Calculated properties

Compound	System	Method	Remark	Lower bound on log10 of the ratio of uptake rates, Ru(0001) to SiO<sub>2</sub>, at 150 °C	Upper bound for the uptake rate on Ru(0001) relative to that on SiO<sub>2</sub>, as log10, at 150 °C
Ru(0001) (clean) vs. a-SiO<sub>2</sub> (4.1 OH nm⁻²)	initial uptake of bis(cyclopentadienyl)ruthenium after the inhibitor trimethoxy(propyl)silane (100 Pa; a layer with a one-molecule gap in each cell wherever it stays), precursor at 10 Pa	transition-state theory on optB88-vdW//r2SCAN+rVV10 (no better than guessing on published processes)	r2SCAN+rVV10 missed its lab check on sticking probabilities; first steps on ideal surfaces, not a film's selectivity; one patch of a glass that a learned potential made; the limits are for a further step that takes 1 s or no time; the slab has a lower form; this approach missed its lab check on selectivity; uptake on Ru(0001) is rough	13.0	14.4